DFT results

RPBE//rev-vdW-DF2 predicts that an adlayer of CH on Si-terminated PtSi(011) (axes b < a < c) (1.58 nm² cell) (remark: not checked against measurements) has an integral formation energy per adsorbate at 0.6 nm⁻², CH4(g)/H2(g) references of 2.36 eV. rev-vdW-DF2 predicts that substitutional Mg at a site 3.0 Å below the Ru(10-10) surface (remark: this method missed its lab check on pure metals) has an energy to replace one ruthenium atom with magnesium using the elemental solids as reservoirs of 0.64 eV and an energy change on moving the impurity to this site from an equivalent site 4.6 Å below the surface of -0.01 eV. CCSD(T)//ωB97X-D3(BJ) gives the formation of the RuBr2⁺/Cl⁻ ion pair in electron collisions with free RuClBr2 molecules (remark: not checked against measurements; a ground state's spin is unsure) a thermochemical threshold at 0 K of 8.29 eV. transition-state theory on RPBE//r2SCAN+rVV10 predicts that the etch step *MoF3 + *F → MoF4(g) (the Mo is an adatom, and takes F from the terrace) on Mo(110) with a terrace F coverage of 3.6 nm⁻² (simulation cell with a 1.12 nm² cross-section parallel to the surface) (remark: not checked against measurements; a structure isn't fully relaxed; the products lie above the transition state) has a log10 of the rate coefficient for barrier crossing in s⁻¹ at 25 °C of 8.6, a log10 of the rate coefficient for barrier crossing in s⁻¹ at 250 °C of 10.4 and a log10 of the rate coefficient for barrier crossing in s⁻¹ at 600 °C of 11.3. transition-state theory on rev-vdW-DF2//r2SCAN+rVV10 predicts that the reaction N (adatom) + As (top layer) → N (top layer) + As (adatom) (an adatom's exchange into the top layer) on clean arsenic-terminated silicon (001) surface, 2×1 (cell cross-section 2.36 nm² parallel to the surface) (remark: not checked against measurements) has a log10 k_int (k_int in s⁻¹, from an intermediate) at 400 °C of 8.5, a log10 k_int (k_int in s⁻¹, from an intermediate) at 600 °C of 9.4, a log10 k_int (k_int in s⁻¹, from an intermediate) at 800 °C of 10.1 and a log10 k_int (k_int in s⁻¹, from an intermediate) at 1000 °C of 10.5. PBE0-D3(BJ) predicts that gaseous [BHCl2]2 has a B-H bond distance, center to ligand of 1.337 Å, a B-Cl bond distance, center to ligand of 1.760 Å, a q_IAO of the central B of -0.01 e, a q_Bader(B), central atom of 1.96 e and a M–M distance, where M is the central atom of 1.795 Å. PBEsol + harmonic transition-state theory on rescaled r2SCAN geometries and vibrations gives one nitrogen atom introduced into the amorphous Ta36Si14N50 structure (ensemble average over cells, tunneling effects ignored) (remark: not checked against measurements; the glass itself settled at a site, which makes this unsure; a saddle's energy may be too low, if the glass itself settled; mostly host atoms move at a saddle, so the prefactor is poor; a cell of the glass isn't fully settled; exchange with the host's own atoms wasn't searched, and may be easier; for H in metallic glasses such barriers are mostly above the measured ones; a learned potential made the glass; may be off by several orders of magnitude) a common logarithm of the diffusion coefficient D (m² s⁻¹) at 25 °C of -51.0, a common logarithm of the diffusion coefficient D (m² s⁻¹) at 100 °C of -42.1 and a common logarithm of the diffusion coefficient D (m² s⁻¹) at 400 °C of -26.2. PBEsol (partly with r2SCAN force constants) + T-matrix and Boltzmann transport predicts that the point defect W_Ga in GaP (gallium phosphide) (charge state -1, free-carrier scattering neglected, defect concentration 1 × 10²⁰ cm⁻³) (remark: the same calculation in r2SCAN missed its lab check on dopants that give free carriers; the defect's scattering is probably a little low; from a small supercell, whose images affect the defect strongly) has a phonon thermal conductivity at 300 K with defect-induced force-constant changes but no mass difference of 65.4 W/m-K. r2SCAN+rVV10 predicts that an unsupported 6-cation-layer (001) slab cleaved from ferroelectric o-HfO2 (Pca21) (polar axis ∥ c, 2 (O → NH)/26 Å² on each face, +/− faces defined by as-cut P) (remark: not checked against measurements; the film left that phase as it relaxed, and what it became depends on the search) has an excess stress per surface in the direction of the 5.01 Å cell edge (positive values tensile) of -2.47 N/m, a half the slab's total excess 2D stress perpendicular to the 5.01 Å lattice vector (tensile positive) of 1.01 N/m and an excess shear stress abs(σ_12) per slab surface (axis 1 along the 5.01 Å lattice vector) of 4.66 N/m. transition-state theory on r2SCAN+rVV10 gives the reaction C2H6ClOSi* + H* → C2H7ClOSi at a full inhibitor layer of dichlorodimethylsilane (bound by SiMe2Cl2 + H* → SiC2H6Cl* + HCl; 3.6 per nm²) on amorphous Al2O3 with 7.2 OH/nm² (cell footprint 1.11 nm²) (remark: this method missed its lab check on layers' densities and losses; one patch of a glass that a learned potential made; the slab has a lower form) a forward Arrhenius activation energy at 250 °C of 0.59 eV, a decadic logarithm of the prefactor k_0 (in s⁻¹) for the forward step at 250 °C of 12.8, a log10 k_fwd (k_fwd in s⁻¹) at 250 °C of 7.1, a common logarithm of the rate coefficient for the reverse process (per second) at 250 °C of 12.6, a k_B T² d ln k_des/dT for the gaseous product at 250 °C of 0.68 eV and a log10(A_des / s⁻¹) for the gaseous product at 250 °C of 18.7. r2SCAN+rVV10 gives the etch step (*O)2SiF2 + H2O(g) → (*O)SiF2(OH) + *OH (H2O breaking the Si-O back bond; once the site has reacted with 1 HF) on (101) surface of α-cristobalite SiO2 with 4.9 fluorine atoms per square nanometer (computational cell spanning 1.63 nm² in the surface plane) a zero-point energy term ΔZPE in the reaction barrier from the adsorbed state of -0.07 eV, a ZPE correction to E_TS (referenced to the separated reactants) of 0.00 eV, a zero-point contribution to the adsorption energy of the reactant of 0.06 eV and a change in zero-point energy from the separated reactants to the product of 0.08 eV. r2SCAN+rVV10 gives HfCp(NMe2)3 adsorbed on bare Ir(111) (non-dissociative adsorption, θ = 0.98 nm⁻²) (remark: this method missed its lab check) an E_ads (negative for stable adsorption) of -3.20 eV. harmonic transition-state theory on r2SCAN+rVV10//rev-vdW-DF2 gives CHCCHO* → HCO* + CHC* on Co(0001) (remark: the same calculation in rev-vdW-DF2 missed its lab check on barriers) a log10 of the forward rate coefficient in s⁻¹ at 200 °C of 2.1, a log10 of the forward rate coefficient in s⁻¹ at 300 °C of 4.0, a log10 of the forward rate coefficient in s⁻¹ at 400 °C of 5.4, a log10 k_b (s⁻¹ per site, unit coverages) at 300 °C of 8.2 and a log₁₀ of the surface reaction probability per collision from the gas phase at 300 °C of 0.0. DD-PBE0 on HSE06 geometries predicts that N on O's site next to Si on Ga's site in InGaZnO4 (P2/m) (Ga and Zn ordered in rows, charge +1, spin 1/2, on the O site with 2 Ga and 2 Zn at a mean 2.03 Å, about C1 symmetry, nucleus: Zn with 4 O at 1.94 to 1.98 Å, 2.59 Å from the atom with the most spin) (remark: the isotropic part lacks core polarization) has a ⁶⁷Zn isotropic hyperfine interaction A_iso of -14.1 MHz and a ⁶⁷Zn anisotropic hyperfine constant b (A∥ = a + 2b) of 1.54 MHz. ωB97X-D3(BJ) predicts that an intermediate of the gas-phase ligand exchange Al(CH3)2Cl + Al(C2H5)3 → Al(C2H5)(CH3)2 + Al(C2H5)2Cl (singlet, with both the old and the new bonds) has a distance between the Al and Cl atoms whose bond is broken in the reaction of 2.29 Å, a Mayer bond order for the aluminum–chlorine bond that undergoes cleavage in the reaction of 0.63, a distance between the Al and C atoms whose bond is broken in the reaction of 2.13 Å, a Mayer bond order for the aluminum–carbon bond that undergoes cleavage in the reaction of 0.58, an Al-C internuclear distance for the bond formed in going from reactants to products of 2.15 Å and a Mayer bond order for the aluminum–carbon bond established in the course of the reaction of 0.56. scalar-relativistic r2SCAN predicts that the isolated neutral Si–Nb diatomic system (lowest-energy state found, zero impact parameter, as a function of c.m. collision energy) (remark: not checked against measurements) has a closest-approach distance at 1 eV of 1.744 Å, a closest-approach distance at 3 eV of 1.665 Å, a closest-approach distance at 10 eV of 1.499 Å, a closest-approach distance at 30 eV of 1.278 Å, a closest-approach distance at 100 eV of 1.016 Å and a closest-approach distance at 300 eV of 0.758 Å. r2SCAN with HSE06 band edges gives the point defect Ni_Al in monoclinic ordered Ga0.125Al0.875N (Cm) (ordered alloy, Wyckoff position 2a, coordinated by 4 N at an average distance of 1.90 Å) (remark: such peaks were too low in GaN; this method missed its lab check on levels) an E_em (radiative e⁻ capture, initial charge 0) of 2.09 eV. HSE06 gives O interstitial in amorphous In2O3 (at the position where it settles into a peroxide moiety at charge 0, one O threefold coordinated by In at 2.23, 2.31 and 2.49 Å, the other twofold at 2.16 and 2.43 Å) (remark: a learned potential made the glass; not checked against measurements, and a related check on crystals missed; a single hole may be bound too weakly; one site in one model) a U_eff of -0.65 eV. optB88-vdW//r2SCAN+rVV10 predicts that the reaction HfCl4 → HfCl3* + Cl* at a full inhibitor layer of 1-hexyne (bound by BuCCH → C6H9* + ½ H2; 5.4 per nm²), less one molecule per cell, on bare W(110) (1.48 nm² cell) (remark: not checked against measurements; from a constrained structure, not a true saddle; the top may be a constrained point on the way into the layer) has an apparent barrier (transition state vs. separated reactants) of 0.84 eV and a TS energy on the inhibited surface relative to that on the uninhibited surface, each at its best site of 3.28 eV. scalar-relativistic r2SCAN gives the isolated neutral Cl–Ti diatomic system (lowest of the calculated electronic states) an E(HOMO) at a distance of 1.8 Å of -3.19 eV and an E(HOMO) at a distance of 2 Å of -3.62 eV. r2SCAN + transition-state theory with a kT/h prefactor gives regular homopolar Si-Si bond near the Si4O5N2/Si(001) interface (0.1 Å into the amorphous Si4O5N2 from interface 2, total charge 0, reaction: among the atoms of Si-Si + H2O, a step that breaks Si-Si and O-H and forms Si-H, Si-O and Si-H) (remark: one path at one site in one model; a more direct path may be much lower; not checked against measurements) a log₁₀ of the forward reaction rate (s⁻¹) including zero-point energy at 125 °C of -10.5, a log₁₀ of the forward reaction rate (s⁻¹) including zero-point energy at 400 °C of -0.7, a common logarithm of the zero-point-corrected back-reaction rate in s⁻¹ at 125 °C of 6.0 and a common logarithm of the zero-point-corrected back-reaction rate in s⁻¹ at 400 °C of 9.1. HSE06 on r2SCAN geometries gives an In atom (neighbours O at 2.08, 2.10, 2.14, 2.16 and 2.16 Å; nearest metal Zn at 2.93 Å; 5.45 Å from the defect) at an O vacancy (charge +1; the missing O was bonded to 2 In and 2 Zn; nearest metals In at 1.8 Å, Zn at 1.8 Å, Zn at 2.4 Å, In at 2.4 Å and Zn at 3.7 Å) in amorphous 2:1:3 indium-gallium-zinc oxide (remark: a learned potential made the glass; it may ionize in a larger cell; this form is never the stable one in HSE06) a s-orbital spin population in the atom's PAW sphere of 0.002 electrons, a p-orbital spin population in the atom's PAW sphere of 0.002 electrons and a d-orbital spin population in the atom's PAW sphere of 0.001 electrons. PW6B95-D3(BJ)//ωB97X-D3(BJ) predicts that gaseous Co(CH3)(CO)2 (remark: the singlet is spin-contaminated, so the true gap may be twice this) has an E(singlet) − E(triplet) of 40.7 kJ/mol. r2SCAN+rVV10 predicts that W-substitutional Ni in freestanding ML 2H-WS2 (remark: such values missed their lab check) has a (+1/0) level relative to the valence band maximum of 0.22 eV, a donor ionization energy (+1/0) of 1.75 eV, a Fermi-level position of the +1/0 charge-state transition, with the vacuum level as zero of -5.73 eV, an acceptor ionization energy (0/-1) of 1.35 eV, a (0/-1) level's depth below the conduction band minimum of 0.62 eV and a Fermi-level position of the 0/-1 charge-state transition, with the vacuum level as zero of -4.60 eV. rev-vdW-DF2 predicts that Al_6 on bare Ge(100)-p(2×2) featuring buckled surface dimers, no passivation (most stable structure located, not reacted with the substrate) (remark: the same calculation in r2SCAN+rVV10 missed its lab check; may include a change of the surface itself; a larger cell may hold a lower, longer shape; rests on an intact structure that is metastable against reacting with the surface; the flat form isn't level) has an energy to remove one atom from the cluster as an isolated adatom of 0.12 eV. HSE06 predicts that the point defect Ge_N in AlN (aluminum nitride) (charge +2, spin 3/2, about C3v symmetry, nucleus: Al with 4 N at 1.86 to 1.90 Å, 4.9 Å from the atom with the most spin, mean of 6 alike) has a ²⁷Al quadrupolar coupling constant of -3.79 MHz, an asymmetry parameter η of 0.52, a N↑ − N↓ in the atom's Voronoi cell of 0.006 electrons, a p-orbital spin population in the atom's PAW sphere of 0.003 electrons and a d-orbital spin population in the atom's PAW sphere of 0.002 electrons. a collision-limit estimate on r2SCAN-D4//PBE0-D3(BJ) predicts that the gas-phase reaction SnH3(NEtMe) → SnH2(NEtMe) + H (remark: not checked against measurements) has a log10(k∞,max/s⁻¹) at 200 °C of -13.8, a log10(k∞,max/s⁻¹) at 300 °C of -8.4 and a log10(k∞,max/s⁻¹) at 400 °C of -4.7. r2SCAN on r2SCAN+rVV10 geometries gives one HCl molecule in amorphous SiO2 with one OH group to six Si (modelled as Si36O75H6) (at one cell's bottleneck, in a ring of 10 Si and 10 O atoms, centred 2.24 Å from the nearest atom of the undisturbed glass, closest contact H to O 2.12 Å) (remark: not checked against measurements; the glass is a bond-switching model) an activation energy of permeability (peak of the lowest-barrier path across the glass, gas-phase reference) of 0.73 eV and a diffusion energy barrier ΔE_diff (top of the easiest pathway through the glass, with the lowest-energy site as zero) of 0.97 eV. ωB97X-D3(BJ) predicts that gaseous SnCl4(NH3) (name: amminetetrachlorotin) has a distance from the tin centre to a ligand chlorine atom of 2.317 Å, a distance between the tin and nitrogen atoms of 2.337 Å, a smallest ∠(Cl–Sn–Cl) of 98 deg, a largest ∠Cl–Sn–Cl of 118 deg, a narrowest Cl–Sn–N angle of 82 deg and a widest Cl–Sn–N angle of 180 deg. rev-vdW-DF2 predicts that the reaction of adsorbed H2O with adsorbed I to form adsorbed HI and adsorbed OH on the Si-terminated (111) facet of CoSi2 (remark: this method missed its lab check; no saddle, and the path may rise further; the top lies below the separated reactants or products) has an E_max(proposed path) − ΣE(separately adsorbed reactants) of 0.65 eV. r2SCAN+rVV10 gives a short-circuited NbN(111)/HfO2(001)/NbN(111) capacitor with a polar Pca2_1 film and Nb-terminated electrodes (8 cation planes thick, rock-salt NbN strained to fit the film, abrupt single-domain model, polarization counted from cubic fluorite, at the interface that the polarization points away from) (remark: not checked against measurements) an area-normalised count of contacts from film oxygen to electrode niobium of 22.9 per nm², a length of the shortest contact between oxygen in the film and niobium in the electrode of 2.11 Å, an average length of interfacial contacts between O atoms of the film and Nb atoms of the electrode of 2.19 Å, an area-normalised count of contacts from film hafnium to electrode niobium of 24.2 per nm², a length of the shortest contact between hafnium in the film and niobium in the electrode of 2.99 Å and an average length of interfacial contacts between Hf atoms of the film and Nb atoms of the electrode of 3.45 Å. transition-state theory on r2SCAN+rVV10 predicts that the reaction Ru(dmbd)(CO)3 → RuC9H10O3(NH2)* (in which the surface's Si-N bond parts, with what it took from the surface in brackets; Ru(dmbd)(CO)3 = tricarbonyl(2,3-dimethylbutadiene)ruthenium) at a full inhibitor layer of acetic acid (bound by AcOH + NH2* → C2H3O2* + NH3; 4.3 per nm²), less one molecule per cell, on amorphous Si3N4 with surface densities of 4.3 NH2 and 4.3 NH per nm² (A = 1.16 nm², P = 10 Pa) (remark: not checked against measurements; an unconfirmed saddle; its edge-sharing tetrahedra may be unusually reactive; one patch of a glass that a learned potential made; the slab has a lower form; with estimated vibrations) has a log10 of net reaction events per site per second at 150 °C, disregarding competing reactions of -14.6, a log10 of net reaction events per site per second at 250 °C, disregarding competing reactions of -12.4 and a log10 of net reaction events per site per second at 350 °C, disregarding competing reactions of -11.4.